DFT results

With ωB97X-D3(BJ), we obtain for an intermediate of the gas-phase ligand exchange Mo(CH2CHCH2)Cp(CO)2 + BCl3 → MoCpCl(CO)2 + BCl2CH2CHCH2 (singlet, with both the old and the new bonds) a B–C distance (bond formed in the reaction) of 1.60 Å and a B-C Mayer bond order (bond formed by the reaction) of 1.09.